DFT results

We ran r2SCAN+rVV10 on C₈H₈N₂O₄S₂ [No. 14] and found that its electron effective mass m* along a direction tilted 17° from the reciprocal axis a* is 1.0 mₑ, its electron m* at 17° relative to the c axis is 3.2 mₑ and its electron effective mass along b is 9.8 mₑ.
When ordered Cs₀.₅Rb₀.₅H [No. 123] is calculated with r2SCAN+rVV10, the ab-plane effective electron mass is 0.51 mₑ and the m_e*[001] is 0.48 mₑ.
When Bi4O4ICl3 [P4mm] is calculated with r2SCAN+rVV10, the ab-plane effective electron mass is 0.29 mₑ and the m_e*[001] is 1.5 mₑ.
When C₂₁H₁₅BiO₆ [No. 146] is calculated with r2SCAN+rVV10, the ab-plane effective electron mass is 26 mₑ and the m_e*[001] is 1.7 mₑ.